Calculations on Ru6Al5Ge (space group Cmmm) with r2SCAN+rVV10 (remark: 71% if the elements aren't told apart) yield a proportion of the equilibrium particle surface occupied by the dominant facet type of 44 %.

With r2SCAN+rVV10, we obtain for Sc5SbTe4 (space group I4/m) (remark: 80% if the elements aren't told apart) a proportion of the equilibrium particle surface occupied by the dominant facet type of 46 %.

Calculations on Cu2MnSe4 (space group Imma) with r2SCAN meta-GGA (remark: with most of the surface rearranged) yield a proportion of the equilibrium particle surface occupied by the dominant facet type of 33 %, an average surface energy γ_avg of the Wulff particle of 0.389 J m-2, a formation energy of a 5 nm nanoparticle of -0.300 eV per atom and a degree of sphericity of the equilibrium crystal habit of 0.91.

With r2SCAN meta-GGA, we obtain for Zr8CO3 (space group C2/m) (remark: 48% if the elements aren't told apart) a proportion of the equilibrium particle surface occupied by the dominant facet type of 34 %.

Calculations on FeCo6 (space group C2/m) with r2SCAN meta-GGA (remark: 74% if the elements aren't told apart) yield a proportion of the equilibrium particle surface occupied by the dominant facet type of 26 %.

With r2SCAN+rVV10, we obtain for Sc3Cd2In (space group P-3m1) (remark: 62% if the elements aren't told apart) a proportion of the equilibrium particle surface occupied by the dominant facet type of 36 %.

With r2SCAN+rVV10, we obtain for Sc5GaS4 (space group I4/m) (remark: 92% if the elements aren't told apart) a proportion of the equilibrium particle surface occupied by the dominant facet type of 58 %.

Calculations on Ta2V3Ru (space group R-3m) with r2SCAN+rVV10 (remark: 43% if the elements aren't told apart) yield a proportion of the equilibrium particle surface occupied by the dominant facet type of 16 %.

Calculations on Hf3MoZn2 (space group Cmmm) with r2SCAN meta-GGA (remark: 51% if the elements aren't told apart) yield a proportion of the equilibrium particle surface occupied by the dominant facet type of 29 %.

With r2SCAN meta-GGA, we obtain for Ni4GeSi3 (space group P2_1/m) (remark: 21% if the elements aren't told apart) a proportion of the equilibrium particle surface occupied by the dominant facet type of 15 %.

Calculations on HfTa3Si2 (space group Fmm2) (face: (1 1 0)) with r2SCAN meta-GGA (remark: 59% if the elements aren't told apart) yield a proportion of the equilibrium particle surface occupied by the dominant facet type of 32 %.